First-principles data

r2SCAN+rVV10 run on AlF3 (0001) with a Pt (111) overlayer finished: shortest interfacial contact distance = 2.20 Å, interfacial dipole = -2.26 eV
r2SCAN+rVV10 run on MgF2 (100) with a Zr2Si (001) overlayer finished: shortest interfacial contact distance = 2.24 Å, interfacial dipole = 0.106 eV